the gas-phase dissociative electron attachment e⁻ + ZnCpMe → ZnMe⁻ + Cp was studied in B2GP-PLYP-D3(BJ)//ωB97X-D3(BJ) (remark: not checked against measurements), where its E$_{th}$ (thermochemical, 0 K) equals 2.33 eV.